Simulation summary

With r2SCAN, we obtain for Rh2O3(II)-type alumina (at T = 300 K) a median mean free path (MFP) of heat-conducting phonons of 30 nm, a v_median of heat-carrying phonons of 5.9 km s⁻¹ and a median phonon lifetime (heat-carrying modes) of 4.7 ps.
Calculations on LaAuOS (Cmme) (at 300 K) with r2SCAN yield a median vg (heat carriers, highest-κ direction) of 1.5 km s⁻¹ and a median phonon lifetime (heat-carrying modes, κ_max direction) of 8.9 ps.